DFT results

formula, space group, system, functional, surface energy [J/m^2]
AlSe (0001), P-62c, -, r2SCAN+rVV10, 0.10
BaPtAu2Ga4 (102), P4/mmm, -, DFT-PBEsol, 0.84
Cu2Al3 (10-10), P-3m1, -, DFT-r2SCAN, 1.20
Nd7ThRu8O24 (101), Pm, -, DFT-r2SCAN, 1.46
NaLaTi2O6 (02-21), R3, -, DFT-r2SCAN, 1.07
Pd2Pt5Bi (100), I4/mmm, -, r2SCAN+rVV10, 1.80
Ag3PbZn4In(AsO4)6 (010), C2, -, DFT-r2SCAN, 0.68
BePtBr6, P-1, (100) surface, DFT-r2SCAN, 0.03
LuBi2Cu3O3Se3, Pmmn, (012) surface, DFT-r2SCAN, 0.54
Na2Cu(SO4)2, P-1, (011) surface, r2SCAN+U+rVV10, 0.35
Mg15Hf16OsN32 (001), P-4m2, -, DFT-r2SCAN, 1.40
Ti2TaO6 (130), C2/m, -, r2SCAN+U, 1.16